Simulation summary

r²SCAN predicts that the (Zr_Ga + O_i) complex in monoclinic gallium sesquioxide (charge state -1, at the Ga site coordinated by 6 O at 1.94–2.07 Å) (remark: such values missed their lab check, which had only other elements) has a ΔE_B(Ga 2p) relative to the perfect crystal (initial state, mean of 2 atoms 2.3 Å from the defect centre) of -0.93 eV, a Ga 2p initial-state CLS (binding-energy scale, perfect-crystal reference) of one atom at a distance of 2.9 Å from the defect centre of -0.19 eV, a Ga 2p initial-state CLS (binding-energy scale, perfect-crystal reference) of one atom at a distance of 3.5 Å from the defect centre of -0.58 eV and a Ga 2p initial-state CLS (binding-energy scale, perfect-crystal reference) of one atom at a distance of 3.9 Å from the defect centre of -0.28 eV.